First-principles data

## Er3F15INa2O3Rb5 (#156)
r²SCAN+rVV10 results
remark: 4f levels left out
computed band-gap energy: 5.43 eV

## BaHf2PbS6 (#11)
HSEsol results
computed band-gap energy: 1.75 eV